DFT results

Compound & Space group & Theory & Square of the largest thickness-shear coupling factor k [%] & Highest transverse thin-film piezoelectric coefficient e_31,f [C/m²] & max. energy harvesting FoM [GPa] \\
\hline
HgBeSe₂ & Pna2₁ & DFT-r2SCAN & 0.8 & 0.23 & 0.42 \\
Na₃POS₃ & Cmc2₁ & DFT-r2SCAN & 4.6 & 0.30 & 1.7 \\
Cu₂CdGeSe₂S₂ & C2 & DFT-r2SCAN & 0.7 & 0.20 & 0.3 \\
K₂Zn₄Mn₂Si₄O₁₅ & Imm2 & r²SCAN+U and HSE06 & 0.2 & 0.16 & 0.43 \\
Na₂CdGe₂S₆ & Cc & DFT-r2SCAN & 7.1 & 0.29 & 0.98 \\
inverse spinel Zn₂SnO₄ & P4₁22 & DFT-r2SCAN & 0.0 & 0.06 & 0 \\
ZnInGaO4 & R3m & DFT-r2SCAN & 2.8 & 0.59 & 3.0 \\
Lu2WO6 & P212121 & DFT-r2SCAN & 1.6 & 0.70 & 3.1 \\
KZnSb & P6̄m2 & r²SCAN+rVV10 and r²SCAN & 0.7 & 0.23 & 0.39 \\
AlNbO₄ & Pnc2 & DFT-r2SCAN & 13.4 & 1.96 & 18.9 \\
Mg₂MnSbO₆ & P1 & r²SCAN+U and HSE06 & 2.6 & 0.62 & 3.3 \\
Li2B3O4F3 & P212121 & DFT-r2SCAN & 2.1 & 0.12 & 0.35 \\
La3AgSnS7 & P63 & DFT-r2SCAN & 10.6 & 1.02 & 5.9 \\
Ag₅AuF₄ & Cm & DFT-r2SCAN & 0.9 & 0.23 & 0.57 \\
Bi12SiO20 & I23 & DFT-r2SCAN & 3.5 & 0.77 & 1.3 \\
ordered CuGe₀.₇₅Si₀.₂₅O₃ & Pmm2 & r²SCAN+rVV10 and HSE06 & 0.1 & 0.03 & 0.01 \\
CuAlGeS4 & I-4 & DFT-r2SCAN & 0.8 & 0.19 & 0.43 \\
Al₂TeS₂ & I4₁md & r²SCAN+rVV10 and r²SCAN & 1.1 & 0.17 & 0.52 \\
Rb3Ta(O2)4 & I-42m & DFT-r2SCAN & 5.2 & 0.45 & 2.3 \\
Na4MgGe2Se6 & C2 & DFT-r2SCAN & 0.3 & 0.09 & 0.08 \\
Ba₂MgSnS₅ & Cmc2₁ & r²SCAN+rVV10 and r²SCAN & 8.0 & 0.56 & 2.6 \\
Cu₂BeSiS₄ & I4̄2m & DFT-r2SCAN & 0.3 & 0.11 & 0.2 \\
Na₅Y₄Si₄O₁₆F & I4̄ & DFT-r2SCAN & 0.6 & 0.32 & 0.83 \\
CoSnO₃ & R3c & r²SCAN+U and PBEsol+U & 0.1 & 0.28 & 0.67 \\